Calculated properties

elementary step HCOOH* → HCO* + OH* over Ru(0001) in the presence of 5.9 preadsorbed CO species per nm², periodic surface cell of 1.02 square nanometres by rev-vdW-DF2 (remark: not checked against measurements; an adsorbed state may be short-lived) → ΔEr (each adsorbed species calculated separately) -0.35 eV
a-InGaZnO₄ terminated by OH at an areal density of 6.9 nm⁻², band of the rock of CH2 bonded to C and Zn (mixed with the rock of CH3 bonded to C; one mode per cell) at the reacting site before the step O-H* + O-ZnEt* → (O)2Zn* + C2H6 (earlier: ZnEt2 binds at O-H and loses Et as C2H6), slab model with a cell area of 1.2 nm² by rev-vdW-DF2 (remark: such values missed their lab check in r2SCAN+rVV10; one small patch, and a learned potential made the glass) → band position (harmonic approximation) 621 1/cm